Simulation summary

According to r2SCAN+rVV10, C8H14N18 (space group P21/c) has a H–N nearest-neighbor distance of 1.03 Å, a C–H nearest-neighbor distance of 1.08 Å, a nearest-neighbour spacing d(N–N) of 1.26 Å and a C–N nearest-neighbor distance of 1.34 Å. According to DFT-r2SCAN, Mn3Al (space group Fm-3m) has a Mn–Al nearest-neighbor distance of 2.67 Å and a nearest-neighbour spacing d(Mn–Mn) of 2.67 Å. At the r2SCAN+rVV10 level, C20H10F2N2O2 (space group P2_1/c) shows a H–N nearest-neighbor distance of 1.03 Å, a C–H nearest-neighbor distance of 1.08 Å, a C–O nearest-neighbor distance of 1.24 Å, a C–F nearest-neighbor distance of 1.35 Å, a C–N nearest-neighbor distance of 1.36 Å and a nearest-neighbour spacing d(C–C) of 1.37 Å. At the DFT-r2SCAN level, La2YRh (space group Cmcm) shows a La–Rh nearest-neighbor distance of 2.88 Å and an Y–Rh nearest-neighbor distance of 2.94 Å.